Simulation summary

Calculations on a shorted metal-ferroelectric-metal structure of Pca2_1 ZrO2(111) with Ru(0001) as top and bottom electrodes (6 cation planes thick, hcp Ru strained to fit the film, abrupt single-domain model, polarization counted from cubic fluorite, with 1/2 O added for each outermost cation at its top interface, polarized away from the top interface, at the interface that the polarization points toward) with r2SCAN+rVV10 (remark: not checked against measurements) yield an areal number density of film O to electrode Ru contacts of 6.6 per nm², a shortest O(film)–Ru(electrode) distance of 2.04 Å, a mean separation of film O and electrode Ru atoms in contact across the interface of 2.08 Å, an areal number density of film Zr to electrode Ru contacts of 30.6 per nm², a shortest Zr(film)–Ru(electrode) distance of 2.99 Å and a mean separation of film Zr and electrode Ru atoms in contact across the interface of 3.38 Å.
With r2SCAN+rVV10, we obtain for a shorted capacitor of polar (Pca21) Hf0.5Zr0.5O2 (111) between Ru(0001) electrodes (6 cation planes thick, ordered alloy, hcp Ru strained to fit the film, abrupt single-domain model, polarization counted from cubic fluorite, with Zr in place of all the outermost cations at its top interface, polarized away from the top interface, at the interface that the polarization points toward) (remark: not checked against measurements) an areal number density of film O to electrode Ru contacts of 6.6 per nm², a shortest O(film)–Ru(electrode) distance of 2.04 Å, a mean separation of film O and electrode Ru atoms in contact across the interface of 2.09 Å, an areal number density of film Zr to electrode Ru contacts of 17.7 per nm², a shortest Zr(film)–Ru(electrode) distance of 2.95 Å and a mean separation of film Zr and electrode Ru atoms in contact across the interface of 3.40 Å.